First-principles data

crystal & space group & case & method & remark & ⁹¹Zr anisotropic hyperfine coupling constant b (A∥ = a + 2b) [MHz] \\
\hline
monoclinic ZrO$_{2}$ & #14 & nitrogen–yttrium defect pair (N$_{O}$–Y$_{Zr}$), charge -1, spin 1/2, on the O site with 4 Zr at a mean 2.21 Å, about C1 symmetry, nucleus: Zr with 6 O at 2.07 to 2.25 Å and 1 N at 2.25 Å, 2.25 Å from the atom with the most spin & PBEsol on HSE06 geometries & this charge is never the stable one; the isotropic part lacks core polarization & 0.58 \\
HfZrO$_{4}$ & #7 & strontium replacing hafnium, polar orthorhombic phase, Hf and Zr in alternate (001) planes, charge -1, spin 1/2, about C1 symmetry, nucleus: Zr with 7 O at 2.03 to 2.29 Å, 4.01 Å from the atom with the most spin & HSE06 & this charge is never the stable one; the isotropic part lacks core polarization & -5.23 \\
zircon (ZrSiO$_{4}$) & - & lanthanum–hydrogen defect pair (La$_{Zr}$–H$_{i}$), charge +2, spin 1, about C1 symmetry, nucleus: Zr with 8 O at 2.05 to 2.31 Å, 8.31 Å from the atom with the most spin & DD-PBE0 on HSE06 geometries & the defect's images may have set the spin's place; the isotropic part lacks core polarization & -0.23 \\